Simulation summary

bare InP(110), surface In atom (bonded to 3 P, and to Cl of the adsorbate; 0.3 Å below the adsorbate-free surface's top heavy atom) beside reacted SiCl4 (split into Cl3Si (on P) and Cl (on In)), coverage 0.68 per nm²
functional: r²SCAN on r²SCAN+rVV10 geometries
remark: other products may be lower
Bader charge of In (ground state): 1.10 e
Bader charge of In (with the core hole, counting its charge): 1.28 e